Zr8C5N (space group Immm) by MS1 (remark: doubtful: it includes the strain energy of another functional's geometry) -> energy of mixing from Zr4N3 and Zr4C3 in the Cmmm structure -12.18 meV/atom